Calculated properties

crystal	symmetry	system	theory	remark	result
Si2SeS	P1	-	r2SCAN+rVV10	-	energy of formation -0.43 eV per atom
Ca2ScAgTe4	P2/m	Cu substituting for Ca (site 2 of 2), 1 in 8	SCAN+rVV10	doubtful: it includes the strain energy of another functional's geometry	substitution energy 4.17 eV
ordered Ta0.2Nb0.8Mo	P4/mmm	-	PBEsol	-	bulk modulus 237 GPa
Rh3Ni2	I4/mmm	-	HSE06	-	density of states within about 0.4 eV of the Fermi level 0.916 states/eV per atom
(100)-oriented La1 Mg1 Y1 surface	I4mm	3.7 Å thick	HSE06	doubtful: it includes the strain energy of another functional's geometry	surface energy 0.94 J/m²
(010)-oriented F3 In1 V1 surface	C2/m	8.0 Å thick	vdW-DF	-	net moment 0.50 μB per atom
Ga1 In2 Se1 Te2	I4mm	-	HSE06	-	density of states within about 0.4 eV of the Fermi level 0.385 states/eV per atom
(100)-oriented Rh3 Sn1 surface	I4/mmm	4.0 Å thick	WC	-	work function 4.61 eV
(100)-oriented Cl5 Cs2 Tl1 surface	I4mm	11.6 Å thick	LDA	-	ionization potential 7.03 eV
V2S3	R-3c	-	r²SCAN	-	volume 15.6 Å³ per atom
Al4 As1 Ga3 P6	R3m	neutral gallium-on-aluminum antisite (site 3 of 4), 56-atom cell, μ_i = μ_i(pure element)	r²SCAN	-	defect formation energy 0.46 eV
Cr2 O8 Rb1 Sc1	C2/m	neutral lithium interstitial, supercell size: 36 atoms	GW (G₀W₀@r2SCAN)	-	calculated widest gap near the Fermi level 2.471 eV; calculated gap between filled and empty levels 2.446 eV